Simulation summary

| formula | case | method | remark | IR band strength lost per cell, taken as that of one line with the same peak amplitude [km/mol] |
|---|---|---|---|---|
| a-InGaZnO4 with 6.9 surface OH sites per nm² | loss peak (mostly the antisymmetric C-H stretch of CH3 bonded to Ga) in the infrared difference spectrum (after less before, reacting groups only, field normal to the surface, 20 cm-1 line width) of the step O-GaMe2* + H2O → O-GaMe(OH)* + CH4 (earlier: GaMe3 binds at O-H and loses Me as CH4), A_cell = 1.2 nm² | r2SCAN+rVV10 | not checked against measurements; one small patch, and a learned potential made the glass; the product may have lower forms | 15 |